an isolated pair of neutral Te and Os atoms, lowest electronic state found by scalar-relativistic r²SCAN → energy difference ΔE between the second-lowest and lowest electronic configurations found at a separation of 2 Å 0.03 eV, energy difference ΔE between the second-lowest and lowest electronic configurations found at a separation of 2.2 Å 0.22 eV
isolated system of one neutral arsenic atom and one neutral tantalum atom, minimum-energy electronic state among those found by scalar-relativistic r²SCAN → energy difference ΔE between the second-lowest and lowest electronic configurations found at a separation of 0.9 Å 0.30 eV, energy difference ΔE between the second-lowest and lowest electronic configurations found at a separation of 1 Å 0.60 eV, energy difference ΔE between the second-lowest and lowest electronic configurations found at a separation of 1.1 Å 0.36 eV, energy difference ΔE between the second-lowest and lowest electronic configurations found at a separation of 1.2 Å 0.48 eV, energy difference ΔE between the second-lowest and lowest electronic configurations found at a separation of 1.3 Å 0.07 eV, energy difference ΔE between the second-lowest and lowest electronic configurations found at a separation of 1.4 Å 0.30 eV